Within DFT-HSE06, a substitutional N impurity at the O site (N_O) (next to 1 W) in tetragonal Ba₂WMoO₈ (I4̄) (on 1 of 16 sublattice sites) is found to have a theoretical maximum gap around the Fermi energy of 2.516 eV, a theoretical electronic gap between occupied and empty levels of 2.169 eV, a net spin magnetisation per cell of 1 μB and a maximum site-projected spin moment of 0.625 μB.

A substitutional S impurity at the Se site (S_Se) (site 1 of 4) in trigonal MgCd₃Se₄ (P3m1) (on 1 of 16 sublattice sites) was studied in AM05, where its theoretical maximum gap around the Fermi energy equals 0.944 eV and its theoretical electronic gap between occupied and empty levels equals 0.944 eV.

The neutral O self-interstitial (Oᵢ) in monoclinic Hf₃GeO₈ (P2/m) (cell size N_atoms = 24) was studied in DFT-HSE06, where its theoretical maximum gap around the Fermi energy equals 4.911 eV and its theoretical electronic gap between occupied and empty levels equals 4.911 eV.

Within DFT-HSE06, a substitutional Ba impurity at the Rb site (Ba_Rb) in cubic RbK₂Bi (Fm3̄m) (on 1 of 8 sublattice sites) is found to have a theoretical maximum gap around the Fermi energy of 0.484 eV and a maximum site-projected spin moment of 0.037 μB.

When undoped InN (P63mc) is measured, the band gap is 0.7 eV (300 K, direct). A substitutional Ga impurity at the In site (Ga_In) in rock salt InN (Fm3̄m) (on 1 of 16 sublattice sites) was studied in DD-r²SCANH, where its theoretical maximum gap around the Fermi energy equals 1.045 eV and its theoretical electronic gap between occupied and empty levels equals 1.045 eV.

Within rVV10, monoclinic Pb₆S₄SeTe (Cm) is found to have a theoretical maximum gap around the Fermi energy of 0.773 eV and a theoretical electronic gap between occupied and empty levels of 0.773 eV.

Neutral Se on the Te site (Se_Te) in trigonal MgCd₂Se₂Te (P3m1) (cell size N_atoms = 24) was studied in DFT-PBEsol, where its theoretical maximum gap around the Fermi energy equals 0.504 eV and its theoretical electronic gap between occupied and empty levels equals 0.504 eV.

Within DD-RSH-CAM, Pb substituting for Si in orthorhombic SiS2 (Ibam) (10% Pb) is found to have a theoretical maximum gap around the Fermi energy of 3.602 eV and a theoretical electronic gap between occupied and empty levels of 3.602 eV.